Computed values

r²SCAN predicts that a (110)-oriented slab of Ag5Ba3 (approx. thickness 9 Å, Ca instead of the outermost Ba) has a work function of 2.9 eV. r²SCAN+rVV10 predicts that the (010) surface of Ni3Te2Se4 (C2/m, #12) (t_film = 5.5 Å) has a work function of 5.1 eV. HISS predicts that a (100)-oriented slab of Ni3Ru4 (≈8-Å-thick layer, film plane {221} in the underlying cubic frame, outermost Ru exchanged for Ir) has a work function of 4.9 eV. PBEsol+D3 predicts that a Se-on-P substitution (site 2 of 4) in a sheet of SiP2 (1 of 32 replaced) (remark: doubtful) has a work function of 4.3 eV.